First-principles data

## ScGaN2 in Pmc21
HSE06 hybrid DFT results
volume: 12.8 Å³ per atom

## cubic Mo3NZn2 in P4132
r2SCAN+rVV10 results
net spin moment: 0.00 μB/atom